First-principles data

Crystal; Theory; Remark; log10 P_rxn per collision (upper limit, 100 °C, high-P limit); log10 P_rxn per collision (upper limit, 200 °C, high-P limit); log10 P_rxn per collision (upper limit, 300 °C, high-P limit); log10 P_rxn per collision (upper limit, 400 °C, high-P limit)
gas-phase ligand-exchange reaction Ta(CH3O)5 + Zn(C2H5)2 → Ta(C2H5)(CH3O)4 + Zn(C2H5)(CH3O); collision-limit rate theory on ωB97M-V//ωB97X-D3(BJ); "not checked against measurements; no saddle was found, and the real rate may be far lower"; -9.8; -7.6; -6.1; -5.1